NiSi (space group C2/m)
functional: N12
mean density of states in a window of roughly ±0.2 eV centred on EF: 0.320 states/eV per atom

NbSi7C3Ge5 (space group R3m)
functional: HSE06
calculated bandgap: 0.00 eV

SbS (space group C2/m)
functional: N12
mean density of states in a window of roughly ±0.2 eV centred on EF: 0.118 states/eV per atom

HfSTe (space group R-3m), at 6 GPa
functional: r²SCAN+rVV10
volume change: -12.02 %

carbon ditelluride (space group P4_2/mnm), at 2 GPa
functional: DD-r²SCANH
calculated bandgap: 0.79 eV

Pb2Y (space group I4_1/amd)
functional: PBEsol
remark: doubtful: the cell is unstable against strain in DFT
c11: 20.72 GPa
c12: 81.55 GPa
c13: 46.83 GPa
c33: 67.54 GPa
c44: -17.75 GPa

Co4CrHf5 (space group P4/mmm)
functional: PBEsol
calculated bandgap: 0.00 eV

Ni4CoY2Si3 (space group P-4m2), +1% uniaxial strain along [100]
functional: PBEsol
R(589 nm): 54.82 %
589 nm refractive index: 2.371
imaginary refractive index (589 nm): 3.103
193 nm refractive index: 1.916
imaginary refractive index (193 nm): 1.931

MgGaSiN3 (space group Cc), +2% biaxial strain in the (001) plane
functional: HSE06
longest center-to-vertex distance in the Si coordination polyhedron: 1.775 Å
perpendicular strain ε⊥ along the (001) normal: -1.238 %

Pt3SSe5 (space group P31m), +1.5% uniaxial strain along [11-20], other dimensions held
functional: vdW-DF3-opt1
E(ε) − E(0): 2.240 meV/atom
stress along the uniaxial loading direction (positive for tension): 2.668 GPa

Ga3Ru7 (space group C2/m)
functional: HSE12s
volume: 13.4 Å^3/atom

Cu3SrGe4O12 (space group Im-3), -1% biaxial strain in the (001) plane
functional: r2SCAN
density: 6.658 g/cm^3
mean nearest-neighbor separation: 1.946 Å
minimum distance from Sr to its nearest neighbors: 2.571 Å
longest center-to-vertex distance in the Sr coordination polyhedron: 2.593 Å
perpendicular strain ε⊥ along the (001) normal: 0.668 %

Pb2HgBa4 (space group R-3m)
functional: SevenNet-l3i5 (machine-learned potential)
volume: 44.6 Å^3/atom

FeSi-type chromium monosilicide, +3% biaxial strain in the (110) plane, other dimensions held
functional: PBEsol
remark: doubtful: the average over energy may be far from the value at the Fermi level itself, and can even change the other way
mean density of states in a window of roughly ±0.2 eV centred on EF: 1.141 states/eV per atom

NaAuC2 (space group P4/mmm), -1% biaxial strain in the (001) plane
functional: PBEsol
volume: 17.6 Å^3/atom

YWO4 (space group I41/a)
functional: PET-MAD-S 1.6 (machine-learned potential)
remark: without LO-TO splitting
highest optical phonon frequency at Γ: 921 cm⁻¹

Zr4MoCo (space group I422)
functional: PBEsol
calculated bandgap: 0.00 eV

ZnSiO3 (space group Pnma)
functional: PBEsol
193 nm refractive index: 2.417
imaginary refractive index (193 nm): 0.303
directionally averaged long-wavelength refractive index: 2.018
expt.: ZnSiO3 (amorphous): refractive index = 1.65 (at 589 nm)

MgPbSe2 (space group Pmmn)
functional: HSE06
calculated lowest direct bandgap: 1.965 eV
median ħω of optical transitions: 4.027 eV

ZnSiPAs (space group Cc)
functional: r2SCAN
CBM effective mass: 0.35 m_e

ordered SnPbS0.5Se1.5 (space group P3m1)
functional: PBEsol
volume: 33.0 Å^3/atom

SbSBr (space group P3m1)
functional: DD-RSH-CAM
strong-absorption onset (α = 10 μm⁻¹): 2.358 eV
R(589 nm): 31.50 %
589 nm refractive index: 3.555
imaginary refractive index (589 nm): 0.108
193 nm refractive index: 1.385
imaginary refractive index (193 nm): 2.527

Ag8Co (space group I4/mmm)
functional: PBEsol
remark: not the ground state; without LO-TO splitting
highest optical phonon frequency at Γ: 173 cm⁻¹

L10 GaNi2Fe (space group I4/mmm)
functional: PET-OMat-S (machine-learned potential)
c44: 89.44 GPa
isotropic Poisson ratio (VRH): 0.342
polycrystalline longitudinal sound velocity: 5.278 km/s
transverse sound velocity vt of the polycrystalline aggregate: 2.587 km/s
Debye temperature ΘD from the average sound velocity: 380.7 K

alpha-sodium carbonate, -1.5% biaxial strain in the (0001) plane, other dimensions held
functional: evGW@r²SCAN
calculated lowest direct bandgap: 7.272 eV

germanium dioxide (space group P2_1/c), on the lattice of TiO2
functional: HSE06
calculated lowest direct bandgap: 3.055 eV
expt.: unstrained GeO2 (rutile, P42/mnm): band gap = 4.68 eV

NaLi2MoF6 (space group R-3)
functional: SevenNet-l3i5 (machine-learned potential)
remark: without LO-TO splitting
highest optical phonon frequency at Γ: 487 cm⁻¹

KScO2 (space group P63/mmc), at 10 GPa
functional: PBEsol
G_VRH: 81.57 GPa
Young's modulus (Voigt–Reuss–Hill average): 207.2 GPa
c11: 281.5 GPa
c12: 99.41 GPa
c13: 80.23 GPa

Re3Ge (space group I4/mmm)
functional: PET-OMat-S (machine-learned potential)
remark: doubtful: the cell is unstable against strain in DFT
c11: 271.8 GPa
c12: 332.4 GPa
c13: 263.2 GPa
c33: 303.4 GPa
c44: 22.10 GPa

GdVO4 (space group P4/nbm)
functional: optB88-vdW+U+SOC
calculated bandgap: 2.46 eV

AlCuAg2S4 (space group I-4)
functional: PET-MAD-S 1.6 (machine-learned potential)
bulk modulus B0: 67 GPa

ordered Al0.75Ga0.25O (space group C2), +1% biaxial strain in the (001) plane
functional: LDA
calculated bandgap: 2.30 eV